{"formula": "LaYO3", "sg": "P3m1", "case": "+1.5% axial strain along [0001] at fixed cross-section", "xc": "PET-OMAD-S+D3(BJ) (machine-learned potential)", "lowest Γ-point phonon frequency excluding acoustic modes (imaginary reported as negative) [cm⁻¹]": 131.1}
{"formula": "FeSe", "sg": "P63/mmc", "case": "spins ferromagnetic", "xc": "LDA", "magnetization M [Bohr magnetons per atom]": 0.76}
{"formula": "spinel MgGa2O4", "xc": "GGA-PBE", "atomic volume [Å³ per atom]": 10.8}
{"formula": "CoCuSi4", "sg": "R-3m", "case": "biaxial ε∥ = +3%, (0001) plane", "xc": "PET-MAD-S 1.6 (machine-learned potential)", "strain energy per atom [meV atom⁻¹]": 16.39, "mean biaxial stress (tension positive) [GPa]": 6.936}
{"formula": "Ag3CuI4", "sg": "R-3m", "xc": "GGA-PBE", "cell parameter a [Å]": 4.261, "c-axis lattice parameter [Å]": 42.38, "theoretical density [g/cm3]": 6.690, "mean distance to the closest neighbouring atom [Å]": 3.006}
{"formula": "GeSi2N4", "sg": "Pm", "case": "biaxial ε∥ = +0.8%, (001) plane", "xc": "PET-MAD-S 1.6 (machine-learned potential)", "atomic volume [Å³ per atom]": 11.1}
{"formula": "MgSnN2", "sg": "P3m1", "xc": "revPBE", "E_f [eV atom⁻¹]": -0.10}
{"formula": "CaSnPbCl6", "sg": "P312", "xc": "revTPSS", "hole conductivity effective mass (directional harmonic mean) [mₑ]": 0.870}
{"formula": "Tl2As2TiS6", "sg": "P-3", "xc": "GGA-PBE", "remark": "doubtful", "electron effective mass [mₑ]": 1.00}
{"formula": "TaMo3", "sg": "Pm-3m", "xc": "GGA-PBE", "theoretical density [g/cm3]": 11.63, "mean distance to the closest neighbouring atom [Å]": 2.871, "cell parameter a [Å]": 4.060, "avg. NN distance at the Mo site (12 neighbors) [Å]": 2.871}
{"formula": "GaAl4P5", "sg": "I-4m2", "case": "biaxial ε∥ = -0.5%, (001) plane", "xc": "PET-MAD-S 1.6 (machine-learned potential)", "strain energy per atom [meV atom⁻¹]": 0.406, "mean biaxial stress (tension positive) [GPa]": -0.638}
{"formula": "PbF2", "case": "2D sheet", "xc": "GGA-PBE", "mean distance to the closest neighbouring atom [Å]": 2.504, "vertical distance between the top and bottom atoms [Å]": 1.987, "cell parameter a [Å]": 3.982, "avg. NN distance at the F site (3 neighbors) [Å]": 2.504}
{"formula": "Ge2N2O", "sg": "Cmc2_1", "case": "biaxial ε∥ = +2%, (001) plane", "xc": "mBJ", "remark": "doubtful", "hole conductivity effective mass (directional harmonic mean) [mₑ]": 2.843}
{"formula": "CsFe2SiAs", "sg": "I4mm", "case": "magnetic moments reversed on every other (110) plane", "xc": "GGA-PBEsol", "magnetization M [Bohr magnetons per atom]": 0.00}
{"formula": "PbSrNb2O6", "sg": "P4/mmm", "case": "biaxial ε∥ = +2.4%, (001) plane", "xc": "r²SCAN+rVV10", "computed bandgap [eV]": 0.00}
{"formula": "K2Pb2Si2O7", "sg": "P-3", "xc": "HSE06@PBE", "computed min. direct gap [eV]": 4.422}